DFT results

perovskite-type SmAlO3, stress-free, space group Pnma, pseudocubic axes a ≤ b ≤ c, single domain at 0 K and fixed strain | GGA-PBEsol | min. principal dielectric constant (static) 18.1 | middle eigenvalue of the static dielectric tensor 18.8 | largest principal static dielectric constant 20.5